PBE run on WTaS₄ (P6̄m2, hexagonal), substitutional vanadium on the Ta site, sublattice concentration 1/4 finished: average DOS within approximately ±0.4 eV of the Fermi level = 0.302 states/eV per atom, spin polarization P close to the Fermi level = -7.14 %, total spin moment per cell = 1.608 μ_B, largest local magnetic moment (spin contribution) = 1.181 μ_B
r2SCAN run on CdZn2S2Se (P3m1), neutral S vacancy (next to 1 Cd and 3 Zn), 24-atom cell, from the pure elements (remark: doubtful: it includes the strain energy of another functional's geometry) finished: E_form = 3.5 eV
PBEsol run on Si₈C₇Ge (Pm, monoclinic), substitutional As on the C site (site 5 of 7), 14.3% As-doped finished: average DOS within approximately ±0.4 eV of the Fermi level = 0.106 states/eV per atom
r2SCAN run on Li₃Cl₂Br (C2/m, monoclinic), substitutional Te on the Br site, sublattice concentration 1/5 finished: calculated widest gap in the density of states around EF = 4.005 eV, calculated energy gap between occupied and unoccupied states = 1.104 eV
PBE run on Cd₃Mg₃S₃TeSe₂ (P31m, trigonal) finished: bulk modulus B0 = 47 GPa
PBEsol run on Ag₃Au (Pmmn, orthorhombic), (001) surface, slab thickness = 10.0 Å finished: surface energy = 1.0 J m-2
PBE+D3 run on pyrite CuS₂ (remark: doubtful: it includes the strain energy of another functional's geometry) finished: formation energy per atom = -0.3 eV/atom
optB88-vdW run on W2PtAl5 (P4/mmm), Ge substituting for Al (next to 8 Al and 4 W), 1 in 20 (remark: doubtful: the average over energy may be far from the value at the Fermi level itself, and can even change the other way) finished: average DOS within approximately ±0.4 eV of the Fermi level = 0.543 states/eV per atom
r2SCAN run on InSi₁₉C₂₀ (R3m, rhombohedral) (remark: doubtful: the moment doesn't fit the electron count, so bands are partly filled on this k-mesh) finished: calculated widest gap in the density of states around EF = 1.663 eV, calculated energy gap between occupied and unoccupied states = 0.000 eV
HSE06@PBE run on orthorhombic NbKO₃, neutral vacancy on the Nb sublattice, 30 atoms/cell (remark: doubtful) finished: calculated widest gap in the density of states around EF = 2.770 eV
PBE run on ordered Mg₀.₂₅Cd₀.₇₅S (Amm2, orthorhombic), neutral native Mg interstitial, 32 atoms/cell finished: largest atomic shift in the host crystal = 1.376 angstrom
LDA run on ordered As₂S₁.₅Se₁.₅ (Cm, monoclinic), nanosheet, 2 monolayers finished: calculated band gap = 0.7 eV [lab value: bulk As2S1.5Se1.5 (amorphous): optical gap = 2.0 eV]